First-principles data

* Si4TiZr (Amm2, no. 38), Mo on the Ti site, 1 in 5: DFT-r2SCAN density of states within about 0.4 eV of the Fermi level 0.310 states/eV per atom